First-principles data

HSE06@PBE predicts that a sheet of claudetite (As2O3) (P21/c) (1 layer) has a theoretical smallest direct gap of 5.543 eV. In experiments on bulk As2O3 (monoclinic, P21/c), the band gap is 4.0 eV.
r2SCAN meta-GGA predicts that GaLuO3 (Cm) has an electron effective mass of 0.33 electron masses.
PW91 predicts that the (110) surface of TiMnGa2 (Pmmm) (8.8 Å film) has a work function of 4.41 eV.
DFT (PBEsol) predicts that the (110) surface of Fe2Co3Ga (P4/mmm) (6.0 Å film) has a magnetic moment of 1.55 μB per atom.
r2SCAN+D3(BJ) gives the layered hexagonal aluminum nitride (11-20) surface (P6_3/mmc) (d_slab = 9.9 Å) a theoretical band gap of 2.60 eV. Measurements on bulk AlN (wurtzite, P63mc) find a band gap of 6.2 eV (298 K).
MACE-MPA-0 (machine-learned potential) predicts that a (001)-oriented surface of lithium iron(III) oxide (LiFeO2) (I4_1/amd) (d_slab = 6.1 Å) has a surface energy of 0.81 J/m².
MACE-MPA-0 (machine-learned potential) gives Cr on the Mo site (CrMo) in ordered W0.5Mo0.5N (Pmm2) (1 out of 8) a substitution energy of -0.27 eV.
DFT (PBE) gives As on the S site (AsS) (next to 3 Sb and 3 Sn) in a sheet of BiSnSbS4 (1 out of 16) a work function of 5.70 eV.
r2SCAN meta-GGA gives a (100)-oriented slab of potassium tetrafluoroaluminate (KAlF4) (about 7 Å thick, orientation given in the ordered crystal's axes, with hydrogen in place of the outermost fluorine) an electron affinity of 1.04 eV.
r2SCAN meta-GGA predicts that a neutral Al vacancy (site 3 of 6) in GaAl3As4 (Pm) (32-atom cell, from the pure elements) (remark: doubtful: it includes the strain energy of another functional's geometry) has a formation energy of 4.36 eV.
r2SCAN meta-GGA gives the tetragonal strontium carbide (110) surface (I4/mmm) (d_slab = 14.6 Å) a mean distance to the nearest neighbour of 1.763 Å, a distance between the film's outermost nuclei of 11.63 Å and a shortest distance between two atoms of 1.255 Å.
DFT-LDA gives a sheet of 4H-SnS2 (P63mc) (2 layers) an ionization energy of 6.93 eV. In the lab, SnS2 (P-3m1) shows an ionisation energy of 6.44 eV (single crystal, 300 K, slight surface contamination, possible band bending, XPS).